{"compound": "TiVO4", "space_group": "P2_1/c", "method": "SevenNet-0 (machine-learned potential)", "energy per atom referenced to the Pmn21 atomic arrangement [meV/atom]": 1.709}
{"compound": "Sn2SSe", "space_group": "P2_1/c", "method": "rev-vdW-DF2", "energy per atom referenced to the Pmn21 atomic arrangement [meV/atom]": 1.337}